Within MS1, the (11-20) surface of HfAuAl in P-6m2 (4.4 Å film) is found to have a density of states within about 0.2 eV of the Fermi level of 0.823 states/eV per atom.

L12 Fe₃Ni(1 1 1) in Pm3̄m (4.0 Å thick layer) was studied in optB86b-vdW, where its density of states within about 0.2 eV of the Fermi level equals 1.171 states/eV per atom, its spin polarisation near the Fermi level equals -72.45 % and its largest spin moment on one atom equals 2.689 μB.

The (10-11) surface of Ag2Cu3 in R-3m (9.4 Å film) was studied in MS-PBEl, where its density of states within about 0.2 eV of the Fermi level equals 0.281 states/eV per atom.

Within r2SCAN+rVV10, orthorhombic FeRh₂Al₈(0 0 1) in Immm (16.0 Å thick layer) (remark: not the ground state) is found to have a density of states within about 0.2 eV of the Fermi level of 0.269 states/eV per atom, a spin polarisation near the Fermi level of 28.46 % and a largest spin moment on one atom of 1.691 μB.

Within r²SCAN, monoclinic Sc₂Ta₃C₄(0 0 1) in C2/m (20.6 Å thick layer) is found to have a density of states within about 0.2 eV of the Fermi level of 0.305 states/eV per atom.

Within TM, a (010) slab of Mg₃In₂Ga (~14 Å thick ({110} of the parent tetragonal lattice), outermost Ga replaced by Ge) (remark: doubtful) is found to have a density of states within about 0.2 eV of the Fermi level of 0.386 states/eV per atom.

Within r²SCAN, cubic HfRhCoGa in F4̄3m is found to have a density of states within about 0.2 eV of the Fermi level of 0.278 states/eV per atom, a mean Fermi velocity of 5.023 10⁵ m/s, a spin polarisation near the Fermi level of 91.52 % and a largest spin moment on one atom of 1.164 μB.

Within PBEsol, tetragonal Mg₃VRh₄(1 1 0) in P4/mmm (4.3 Å thick layer) is found to have a density of states within about 0.2 eV of the Fermi level of 0.812 states/eV per atom and a largest spin moment on one atom of 0.000 μB.

Within r2SCAN+SOC, tetragonal Sc₃Ru₂Al(1 0 1) in P4/mmm (6.1 Å thick layer) (remark: doubtful) is found to have a density of states within about 0.2 eV of the Fermi level of 0.763 states/eV per atom.

tetragonal MnFe₇(1 0 0) in I4/mmm (5.9 Å thick layer) was studied in HSE06, where its density of states within about 0.2 eV of the Fermi level equals 0.344 states/eV per atom, its spin polarisation near the Fermi level equals -55.54 % and its largest spin moment on one atom equals 3.864 μB.

Within r2SCAN+SOC, tetragonal La₄HfAs₅ in I4 is found to have a density of states within about 0.2 eV of the Fermi level of 0.234 states/eV per atom.

Within HSE06, tetragonal ordered Mg₀.₅Zn₀.₅Sc in P4mm is found to have a density of states within about 0.2 eV of the Fermi level of 0.607 states/eV per atom and a mean Fermi velocity of 4.615 10⁵ m/s.